Formula  Space group  Case  Method  Result
MgHgZnTe$_{3}$  Imm2  +3.6% shear, axes [010] and [001]  MS-B86bl  calculated band-gap energy 0.81 eV
Na$_{2}$SiMoN$_{4}$  I-4  -  PBEsol  calculated lowest direct band-gap energy E$_{dir}$ 2.553 eV